Within PBEsol+DMFT, a (110) slab of Ru2WTi3 (thickness ≈ 9 Å, Ir substituted for the outermost Ru) is found to have a largest local d moment surviving at long times in the paramagnet of 0.121 Bohr magnetons, a maximum instantaneous local moment of a d shell of 1.589 Bohr magnetons and a quasiparticle mass enhancement of 1.090. Within SevenNet-l3i5 (machine-learned potential), Th9Li18As16Se2 in R3m (widely separated impurity pair) is found to have an energy change ΔE on forming the pair from isolated defects of 0.067 eV.